Pt1 Sc2 [#62] was studied in r²SCAN, where its density equals 7.75 g/cm³, its energy above competing phases equals -56 meV/atom, its cohesive energy equals 5.63 eV/atom and its states at Fermi level equals 0.96 per eV per atom.